[unimolecular rate theory on PBE0-D3(BJ)] gaseous SiH3Cl, 10 Pa in 100 Pa of N2 (remark: the same calculation in ωB97M-V missed its lab check on main-group rates): log10 k_uni (k_uni in s⁻¹, summed over all one-step decomposition channels) at 100 °C = -22.2, log10 k_uni (k_uni in s⁻¹, summed over all one-step decomposition channels) at 200 °C = -14.9, log10 k_uni (k_uni in s⁻¹, summed over all one-step decomposition channels) at 300 °C = -10.2, log10 k_uni (k_uni in s⁻¹, summed over all one-step decomposition channels) at 400 °C = -6.9, T at which k_uni,tot = 0.01 s⁻¹ (one-step decomposition) = 650 °C
[ωB97M-V//r²SCAN+rVV10] SnF4(001), reaction Sn(acac)3* + F* → Sn vacancy + SnF(acac)3(g) at a top Sn atom (originally bonded to 6 F), 1.65 nm² cell (remark: not checked against measurements; a state may be metastable; crowded by its periodic images): desorption energy (E_des) of the etch product = 4.03 eV
[harmonic transition-state theory on rev-vdW-DF2] the reaction BHOH* → BOH* + H* on Mo(110) (remark: this method missed its lab check on barriers): log₁₀ of the forward rate constant kf (s⁻¹) at 200 °C = 12.5, log₁₀ of the forward rate constant kf (s⁻¹) at 300 °C = 12.6, log₁₀ of the forward rate constant kf (s⁻¹) at 400 °C = 12.7, lg(k_rev/s⁻¹) at 300 °C, site-normalised, unit coverages = 10.3
[ωB97M-V/SMD//B3LYP-D4] first transition state in the aqueous cleavage of the Si-N bond of SiH(NH2)2-NHSiH3 (a cluster model of hydrogen-rich nitride or polysilazane) by HF2⁻, 3 further explicit waters, etchant at 1 mol/L, associative path; at this point: Si-F forms: Wiberg bond index (WBI) for the Si-N bond to the departing group = 0.82, central Si atomic charge (IAO) = 1.52 e, IAO charge q(N) of the leaving atom = -1.18 e, Wiberg bond order of the Si–F bond being formed = 0.12
[scalar-relativistic PBE0] isolated Zn⁰–Ru⁰ atom pair, lowest electronic state found, head-on collision, by centre-of-mass energy (remark: not checked against measurements): minimum approach distance at an energy of 1000 eV = 0.611 Å, minimum approach distance at an energy of 3000 eV = 0.4384 Å
[rev-vdW-DF2//r²SCAN+rVV10] fluorinated β-Ga2O3(010), with 11.6 F per nm², ligand transfer F* + Ga(CH3)3 → CH3* + GaF(CH3)2, which hands CH3 to a top Ga atom (originally bonded to 3 F and 2 O), 1.37 nm² cell (remark: not checked against measurements; the product has a lower form; the surface is metastable, as it has a lower form): reaction energy ΔE = E(separated products) − E(separated reactants) = 0.15 eV, E_des(product) = 2.51 eV
[transition-state theory on PBE0-D3(BJ)] gas-phase reaction SeBr2 + H2O → SeBr(OH) + HBr (remark: not checked against measurements; the barrier from the reactants' complex may be much higher): common logarithm of the pseudo-unimolecular rate constant in s⁻¹ at 200 °C with the co-reactant at 100 Pa = -7.1, common logarithm of the pseudo-unimolecular rate constant in s⁻¹ at 300 °C with the co-reactant at 100 Pa = -5.4, common logarithm of the pseudo-unimolecular rate constant in s⁻¹ at 400 °C with the co-reactant at 100 Pa = -4.2
[r²SCAN+rVV10] indium(III) antimonide (InSb), F substitutional on Sb (F_Sb): Bader charge on F for defect charge state q = +2 = -0.80 e, Bader charge on F for defect charge state q = 0 = -0.83 e
[ωB97M-V//ωB97X-D3(BJ)] gas-phase electron-impact dissociative ionization e + RuO2(OH) → RuO2⁺ + OH + 2e (remark: not checked against measurements): minimum energy thermochemically required for the reaction at 0 K = 13.09 eV
[HSE06//r²SCAN+rVV10] initially bare bixbyite In2O3(111), after replacing 6.8 O per nm² by S, 1.78 nm² cell: HOMO level of the slab's upper half relative to vacuum = -6.98 eV, CBM of the slab's upper half vs. vacuum = -4.26 eV
[ωB97M-V//r²SCAN+rVV10] HfF4(100) surface with one added formula unit of HfF4, reaction Hf* + 4 F* + 2 Sn(acac)2(g) → HfF2(acac)2(g) + 2 SnF(acac)(g) at the added Hf atom (originally bonded to 6 F), 1.52 nm² cell (remark: r2SCAN+rVV10 missed its lab check on which materials etch): ΔE_overall per atom removed = 1.11 eV
[r²SCAN+rVV10 + spin-orbit coupling] free-standing monolayer WSe2 (2H) under 2% biaxial tension (remark: such values missed their lab check): E_VBM − E_vac = -5.17 eV